Computed values

r²SCAN+U run on Ni9O10 (P-1, triclinic) finished: constant-volume specific heat capacity at 298 K = 0.542 J/g·K